Computed values

With vdW-DF3-opt2, we obtain for NbTeSe in #186 a mass per unit volume of 6.99 g/cm³, a decomposition energy ΔEd (compound minus competing phases) of 26 meV atom⁻¹ and a density of states at the Fermi energy of 1.04 per eV per atom.
Calculations on Mn3Fe20B6 in Fm-3m with r²SCAN yield a mass per unit volume of 7.31 g/cm³, a decomposition energy ΔEd (compound minus competing phases) of 51 meV atom⁻¹, an atomisation energy per atom of 4.95 eV per atom and a density of states at the Fermi energy of 0.64 per eV per atom.
With r²SCAN, we obtain for ordered Cd₀.₈Zn₀.₂O in #82 a mass per unit volume of 6.47 g/cm³, a decomposition energy ΔEd (compound minus competing phases) of 81 meV atom⁻¹ and an atomisation energy per atom of 3.25 eV per atom.
With r²SCAN, we obtain for CaPd2Ge2 in I4/mmm a mass per unit volume of 7.04 g/cm³, a decomposition energy ΔEd (compound minus competing phases) of -26 meV atom⁻¹, an atomisation energy per atom of 4.34 eV per atom and a density of states at the Fermi energy of 0.50 per eV per atom.
With r2SCAN+rVV10, we obtain for Sc3Se4 in C2/m a mass per unit volume of 4.77 g/cm³, a decomposition energy ΔEd (compound minus competing phases) of 52 meV atom⁻¹, an atomisation energy per atom of 5.28 eV per atom and a density of states at the Fermi energy of 0.23 per eV per atom.
Calculations on CuPd₈Ge₂ in #71 with r²SCAN yield a mass per unit volume of 10.80 g/cm³, a decomposition energy ΔEd (compound minus competing phases) of 27 meV atom⁻¹, an atomisation energy per atom of 4.36 eV per atom and a density of states at the Fermi energy of 0.39 per eV per atom.
With r2SCAN+rVV10, we obtain for Nb₂Sr₃O₈ in #166 a mass per unit volume of 4.77 g/cm³, a decomposition energy ΔEd (compound minus competing phases) of 79 meV atom⁻¹ and an atomisation energy per atom of 6.42 eV per atom.
Calculations on Ni3Si in P63/mmc with r²SCAN yield a mass per unit volume of 8.13 g/cm³, a decomposition energy ΔEd (compound minus competing phases) of 31 meV atom⁻¹, an atomisation energy per atom of 5.06 eV per atom and a density of states at the Fermi energy of 0.49 per eV per atom. Experimentally, Ni3Si (Pm-3m) has a density of 7.91 g/cm³ (X-ray).
With r²SCAN, we obtain for PaZr in Pmmn a mass per unit volume of 11.22 g/cm³, a decomposition energy ΔEd (compound minus competing phases) of 35 meV atom⁻¹, an atomisation energy per atom of 6.00 eV per atom and a density of states at the Fermi energy of 1.39 per eV per atom.
Calculations on PtCo₇ in #225 with r²SCAN yield a mass per unit volume of 10.90 g/cm³, a decomposition energy ΔEd (compound minus competing phases) of 49 meV atom⁻¹, an atomisation energy per atom of 4.85 eV per atom and a density of states at the Fermi energy of 0.81 per eV per atom.
Calculations on NiWB₂ in #62 with r²SCAN yield a mass per unit volume of 12.07 g/cm³, a decomposition energy ΔEd (compound minus competing phases) of 32 meV atom⁻¹, an atomisation energy per atom of 6.59 eV per atom and a density of states at the Fermi energy of 0.22 per eV per atom.
With r2SCAN+rVV10, we obtain for Al₅As₃Se₃ in #25 a mass per unit volume of 3.79 g/cm³, a decomposition energy ΔEd (compound minus competing phases) of 8 meV atom⁻¹ and an atomisation energy per atom of 4.05 eV per atom.
With r²SCAN, we obtain for Ga₄Bi₂O₉ in #18 a mass per unit volume of 7.15 g/cm³, a decomposition energy ΔEd (compound minus competing phases) of -21 meV atom⁻¹ and an atomisation energy per atom of 4.61 eV per atom.
Calculations on alpha-gadolinium molybdate with r2SCAN+U+rVV10 yield a mass per unit volume of 5.74 g/cm³ and a decomposition energy ΔEd (compound minus competing phases) of -29 meV atom⁻¹. Experimentally, Gd2Mo3O12 (phase not stated) has a density of 4.6 g/cm³.
Calculations on CrV in #221 with revTPSS yield a mass per unit volume of 7.10 g/cm³ and a density of states at the Fermi energy of 0.88 per eV per atom.
With r2SCAN+rVV10, we obtain for Sn₃SrSe₄ in #166 a mass per unit volume of 5.63 g/cm³, a decomposition energy ΔEd (compound minus competing phases) of 66 meV atom⁻¹ and an atomisation energy per atom of 3.78 eV per atom.
Calculations on SrAlBO₃F₂ in #190 with r²SCAN yield a mass per unit volume of 3.99 g/cm³, a decomposition energy ΔEd (compound minus competing phases) of 33 meV atom⁻¹ and an atomisation energy per atom of 6.15 eV per atom.
Calculations on cubic GeTe in Fm-3m with rev-vdW-DF2 yield a mass per unit volume of 6.16 g/cm³ and a decomposition energy ΔEd (compound minus competing phases) of 15 meV atom⁻¹. Experimentally, it has a density of 6.14 g/cm³ (halite).
Calculations on InZr₃ in #221 with revTPSS yield a mass per unit volume of 7.45 g/cm³ and a density of states at the Fermi energy of 0.68 per eV per atom.
With r²SCAN, we obtain for Co₂Tb₃Ge₃ in #63 a mass per unit volume of 8.79 g/cm³, a decomposition energy ΔEd (compound minus competing phases) of 13 meV atom⁻¹ and a density of states at the Fermi energy of 0.32 per eV per atom.
Calculations on Nd2Co2In in P4/mbm with r²SCAN yield a mass per unit volume of 7.75 g/cm³, a decomposition energy ΔEd (compound minus competing phases) of 127 meV atom⁻¹ and a density of states at the Fermi energy of 0.76 per eV per atom.
Calculations on ordered Ge₀.₅Si₀.₅O₂ in #82 with r²SCAN yield a mass per unit volume of 2.98 g/cm³, a decomposition energy ΔEd (compound minus competing phases) of 50 meV atom⁻¹ and an atomisation energy per atom of 5.69 eV per atom.
Calculations on La2PtGe in P21/m with r²SCAN yield a mass per unit volume of 8.46 g/cm³, a decomposition energy ΔEd (compound minus competing phases) of 36 meV atom⁻¹, an atomisation energy per atom of 5.45 eV per atom and a density of states at the Fermi energy of 0.31 per eV per atom.
With r²SCAN, we obtain for ordered Cd₀.₂₅Zn₀.₇₅Te in #121 a mass per unit volume of 5.65 g/cm³, a decomposition energy ΔEd (compound minus competing phases) of 7 meV atom⁻¹ and an atomisation energy per atom of 2.38 eV per atom.
Calculations on ZrRhCu in Cmcm with GGA-PBEsol yield a mass per unit volume of 9.05 g/cm³, a decomposition energy ΔEd (compound minus competing phases) of 18 meV atom⁻¹ and a density of states at the Fermi energy of 0.68 per eV per atom.
With r²SCAN, we obtain for In₂Ba₃P₄ in #15 a mass per unit volume of 4.64 g/cm³, a decomposition energy ΔEd (compound minus competing phases) of -27 meV atom⁻¹ and an atomisation energy per atom of 3.74 eV per atom.
Calculations on Y₅Ge₆ in #65 with r²SCAN yield a mass per unit volume of 5.95 g/cm³, a decomposition energy ΔEd (compound minus competing phases) of 45 meV atom⁻¹, an atomisation energy per atom of 4.85 eV per atom and a density of states at the Fermi energy of 0.38 per eV per atom.
With r²SCAN, we obtain for ZnCu₂SiSeS₃ in #8 a mass per unit volume of 4.41 g/cm³, a decomposition energy ΔEd (compound minus competing phases) of 10 meV atom⁻¹ and an atomisation energy per atom of 3.79 eV per atom.
Calculations on CaMgO2 in R-3m with r²SCAN yield a mass per unit volume of 3.48 g/cm³, a decomposition energy ΔEd (compound minus competing phases) of 93 meV atom⁻¹ and an atomisation energy per atom of 5.37 eV per atom.
Calculations on Be₂MgSe₃ in #36 with r²SCAN yield a mass per unit volume of 3.89 g/cm³, a decomposition energy ΔEd (compound minus competing phases) of 34 meV atom⁻¹ and an atomisation energy per atom of 3.90 eV per atom.
With r²SCAN, we obtain for Sr2Pd4Tl3 in Cmce a mass per unit volume of 9.84 g/cm³, a decomposition energy ΔEd (compound minus competing phases) of 26 meV atom⁻¹, an atomisation energy per atom of 3.40 eV per atom and a density of states at the Fermi energy of 0.50 per eV per atom.
With r²SCAN, we obtain for Sc2Ni3Si in R-3m a mass per unit volume of 5.97 g/cm³, a decomposition energy ΔEd (compound minus competing phases) of 23 meV atom⁻¹, an atomisation energy per atom of 5.16 eV per atom and a density of states at the Fermi energy of 0.48 per eV per atom.